{"compound": "bare RuAl(110)", "system": "surface Ru atom (bonded to 6 Al and 4 Ru, and to C of the adsorbate; 0.1 Å above the adsorbate-free surface's top heavy atom; one of 2 alike) beside reacted Cr(CO)6 (split into C5CrO5 (on Al and Ru) and CO (on Al and Ru)), coverage 1.00 per nm²", "method": "r2SCAN ΔSCF on r2SCAN+rVV10 geometries", "remark": "its lab check passed, but had no case like this; other products may be lower", "Ru 3d5/2 chemical shift referenced to the substrate's own Ru 3d5/2 line [eV]": 0.04, "initial-state contribution to the Ru 3d5/2 core-level shift relative to the substrate peak [eV]": 0.05, "final-state (screening) contribution to the Ru 3d5/2 binding energy shift from the substrate line [eV]": -0.01}